Computed values

Within DFT-r2SCAN, Y2Ni8GaAl (Cmmm) (+1% biaxial strain in the (010) plane) is found to have a density of states within about 0.4 eV of the Fermi level of 0.618 states/eV per atom.
Ca3HgCu2O6 (P2/m) was studied in DFT-PBE, where its density of states within about 0.4 eV of the Fermi level equals 0.144 states/eV per atom.
Within r2SCAN+rVV10, YPb2 (Cmce) is found to have a density of states within about 0.4 eV of the Fermi level of 0.620 states/eV per atom.
Within DFT-r2SCAN, TiNbAlC (P-3m1) is found to have a density of states within about 0.4 eV of the Fermi level of 0.339 states/eV per atom.
Within DFT-PBEsol, Ta8Nb2C5 (C2/m) (remark: doubtful: the average over energy may be far from the value at the Fermi level itself, and can even change the other way) is found to have a density of states within about 0.4 eV of the Fermi level of 0.324 states/eV per atom.
Within revTPSS, Sn5Si3C4 (Pm) is found to have a density of states within about 0.4 eV of the Fermi level of 0.129 states/eV per atom.
Within TPSS, In (P6/mmm) is found to have a density of states within about 0.4 eV of the Fermi level of 0.545 states/eV per atom.
Within DFT-PBE, Nb4Ni3P8 (P-4m2) is found to have a density of states within about 0.4 eV of the Fermi level of 0.418 states/eV per atom.